Computed values

We ran r2SCAN on a Zr4Zn2S(100) slab [C2/m, #12] (8.9 Å film) and found that its electronic density of states near the Fermi level (within about 0.2 eV) is 1.040 states/eV per atom.